perovskite CaTiO3:Na,Ta (4 Na_Ca + 4 Ta_Ti per 8 f.u.), single quasi-random supercell, zero stress by DFT-LDA (remark: not checked against measurements; the perovskite cell's tilts and polarity may come from its cation order) => excess energy over a mechanical mixture of 0.5 perovskite CaTiO3 and 0.5 perovskite NaTaO3 60.1 meV per formula unit